DFT results

Within r2SCAN, Er4Rh7Sb6 in Im-3m, cubic is found to have a mean Bader basin volume V_Bader of Er of 15.1 Å3, a mean Bader basin volume V_Bader of Rh of 19.3 Å3 and a mean Bader basin volume V_Bader of Sb of 22.2 Å3.
Ag2PO4 in I4/mmm was studied in r2SCAN, where its Ag-4d N(E_F) per eV per Ag atom equals 0.60, its P-3p N(E_F) per eV per P atom equals 0.016 and its O-2p N(E_F) per eV per O atom equals 0.33.
Br8Cs2Sr3 in C2/m, monoclinic was studied in r²SCAN+rVV10 shifted to the HSE06 gap, where its threshold energy for direct absorption of 1 per micrometer equals 5.83 eV, its calculated offset of the absorption onset above the band gap equals 0.16 eV, its threshold energy for direct absorption of 10 per micrometer equals 6.55 eV, its direct absorption coefficient at 589 nm equals 0.00 per μm and its ideal PCE at 0.5 μm absorber thickness (direct transitions only) equals 0.0 %.
IrPd2Pt in P4mm, tetragonal was studied in r2SCAN, where its mean Bader basin volume V_Bader of Ir equals 14.9 Å3, its mean Bader basin volume V_Bader of Pd equals 14.5 Å3 and its mean Bader basin volume V_Bader of Pt equals 15.4 Å3.
PdTe4Zr2 in C2/m, monoclinic was studied in r²SCAN+rVV10, where its second-order elastic constant C46 equals 5.2 GPa.
Within HSE06, Bi5Cl12Ga3 in R-3c, rhombohedral is found to have a calculated smallest direct band-gap energy E_g,dir of 2.46 eV, a calculated energy gap including spin-orbit interaction of 1.99 eV and a calculated smallest direct gap including spin–orbit coupling (SOC) of 1.99 eV.
AuBi2Pd9 in P4/mmm, tetragonal was studied in r2SCAN, where its lightness (L*) equals 85, its CIELAB a* equals -1, its CIE 1976 b* coordinate equals 3 and its metric chroma C*_ab equals 3.
Within r²SCAN+rVV10, C2H4LiN5O6 in C2/c, monoclinic is found to have a mean Bader basin volume V_Bader of Li of 3.4 Å3, a mean Bader basin volume V_Bader of C of 5.2 Å3, a mean Bader basin volume V_Bader of O of 16.7 Å3, a mean Bader basin volume V_Bader of N of 10.3 Å3 and a mean Bader basin volume V_Bader of H of 2.1 Å3.
O12SbTl2U3 in C2/m, monoclinic was studied in r²SCAN+U, where its mean Bader basin volume V_Bader of Tl equals 36.9 Å3, its mean Bader basin volume V_Bader of U equals 14.8 Å3, its mean Bader basin volume V_Bader of Sb equals 8.9 Å3 and its mean Bader basin volume V_Bader of O equals 16.4 Å3.
Within r2SCAN, InS in Pnnm is found to have an indium electric field gradient (V_zz) of -15.6 ×10²¹ V/m², an EFG asymmetry parameter η at the In site of 0.22, a modulus of the indium nuclear quadrupole coupling e²Qq/h of 292 MHz, a highest NQR transition frequency for In of 48.4 MHz, a sulfur electric field gradient (V_zz) of -6.41 ×10²¹ V/m² and an EFG asymmetry parameter η at the S site of 0.40.
Within r²SCAN + SOC, Al2AmSe4 in Cccm, orthorhombic is found to have a magnetocrystalline anisotropy energy per unit volume of 4.00 MJ/m³ and a MCA energy of 4.5 meV per magnetic atom.
Within r²SCAN shifted to the HSE06 gap, CeOsP2 in R-3m, rhombohedral is found to have a refractive index for 589 nm light polarised normal to the c axis of 4.63 and an index of refraction for c-polarized light (589 nm) of 4.15.
Within r2SCAN, AuPt3Sc4 in R-3m, rhombohedral is found to have an ε_2^inter(0.5 eV) of 86, an ε_2^inter(0.75 eV) of 19, an ε_2^inter(1 eV) of 9.8, an ε_2^inter(1.25 eV) of 7.0, an ε_2^inter(1.5 eV) of 6.0 and an ε_2^inter(2 eV) of 5.2.
Within r2SCAN, PdTeY4 in Pnma, orthorhombic is found to have a magnetic moment of 0.27 μB/atom.
Within r²SCAN + SOC, zinc pyroarsenate in C2/m, monoclinic is found to have a valence-band spin splitting Δ_v of 0.00 meV, a valence-band spin-splitting constant of 0.00 eV Å, a conduction-band spin splitting of 0.00 meV and a spin-splitting parameter α of the conduction band of 0.00 eV Å.
The 121Sb Mössbauer resonance in CuHf2Sb3 in P-4m2, tetragonal was studied in r2SCAN, where its average isomer shift relative to InSb equals 0.80 mm/s.
Within r2SCAN, MgSnTm in I4/mmm, tetragonal is found to have a volume of 24.7 A^3/atom.
C6H4Br2O in P21/c was studied in r²SCAN+rVV10, where its shortest H–O bond length equals 0.99 Å, its shortest C–H bond length equals 1.08 Å, its shortest C–O bond length equals 1.37 Å, its nearest-neighbour spacing d(C–C) equals 1.39 Å and its shortest C–Br bond length equals 1.89 Å.
Within r2SCAN, CuOP2Y2 in C2/m, monoclinic is found to have a second-order elastic constant C44 of 38.1 GPa, a second-order elastic constant C55 of 37.4 GPa, a second-order elastic constant C66 of 68.6 GPa, a second-order elastic constant C15 of 4.1 GPa, a second-order elastic constant C25 of 0.2 GPa and a second-order elastic constant C35 of 10.4 GPa.
Within r2SCAN, Ge4Sc3 in Cmcm, orthorhombic (remark: metallic, and in good metals electrons carry most of the heat) is found to have a B/G ratio of 1.56, a longitudinal wave speed c_L of 5.62 km s⁻¹, a transverse acoustic velocity of 3.31 km s⁻¹, a Debye sound velocity v_D of 3.66 km s⁻¹, a θ_D of 409 K and a minimal lattice thermal conductivity (k_min) of 0.96 W m⁻¹ K⁻¹.
Within r²SCAN+rVV10, K4Pu3ScTe8 in R-3m, rhombohedral is found to have an in-plane (ab) hole effective mass of 37 m₀.
Within r²SCAN+rVV10, AgFr2I6Sb in Fm-3m, cubic is found to have a francium electric field gradient (V_zz) of 0.00 ×10²¹ V/m², a silver electric field gradient (V_zz) of 0.00 ×10²¹ V/m², an antimony electric field gradient (V_zz) of 0.00 ×10²¹ V/m², an iodine electric field gradient (V_zz) of 50.7 ×10²¹ V/m², an EFG asymmetry parameter η at the I site of 0.00 and a modulus of the iodine nuclear quadrupole coupling e²Qq/h of 843 MHz.
BiCNZr3 in P-3m1, trigonal was studied in r2SCAN, where its Drude plasma energy ħΩ_p equals 4.77 eV, its square root of the mean-square Fermi velocity equals 5.77 ×10⁵ m/s, its interconnect figure of merit ρλ equals 13.5 ×10⁻¹⁶ Ω m², its lowest plasma frequency ω_p equals 3.24 eV, its largest intraband plasma frequency equals 5.38 eV and its resistivity × MFP along the best axis equals 10.8 ×10⁻¹⁶ Ω m².
Within r²SCAN+rVV10, C10H9Mo2N3O8 in P-1, triclinic is found to have an energy spacing of the two uppermost valence bands of 0.02 eV.
Within r2SCAN, K3Cm(PO4)2 in P2_1/m, monoclinic is found to have a shortest P–O bond length of 1.52 Å, a d_NN(Cm–O) of 2.33 Å and a shortest K–O bond length of 2.64 Å.
Ba2GePt6Sn in C2/m, monoclinic was studied in r2SCAN, where its optical absorption per unit volume of a small spherical particle in water between 400 and 700 nm equals 17 μm²/μm³ and its optical absorption per unit volume of a small spherical particle in water between 700 and 1350 nm equals 5.8 μm²/μm³.
Within r2SCAN, CuPaS4Tl in P2_1/m, monoclinic is found to have an ε_2^inter(3 eV) of 4.5 and an ε_2^inter(5 eV) of 7.3.
Cs2CuSe4V in Fddd, orthorhombic was studied in r²SCAN + SOC, where its valence-band spin splitting Δ_v equals 0.00 meV, its valence-band spin-splitting constant equals 0.00 eV Å, its conduction-band spin splitting equals 0.00 meV and its spin-splitting parameter α of the conduction band equals 0.00 eV Å.
Within r²SCAN+rVV10, C18H18N2 in P-1 is found to have a CBM effective mass of 13.00 m₀.
Within r2SCAN, BaIrO5Zn in C2/c, monoclinic is found to have a pressure derivative of the band gap of -5.9 meV/GPa, a calculated hydrostatic deformation potential of the gap (dE_g/dlnV) of 0.50 eV, a calculated volume deformation potential of the minimum direct band gap of 1.15 eV, a log-log slope of magnetic moment versus volume of 0.64 and an incompressibility K of 84.6 GPa.
Within r2SCAN, AuCaCuP in P4/nmm, tetragonal is found to have an intensity reflection coefficient at 450 nm of 35 %, an intensity reflection coefficient at 550 nm of 42 %, an intensity reflection coefficient at 633 nm of 42 % and an intensity reflection coefficient at 650 nm of 44 %.
Within r²SCAN+rVV10, C4H14N2O11S2U in C2/c, monoclinic is found to have a ΔE_f of -1.05 eV atom⁻¹.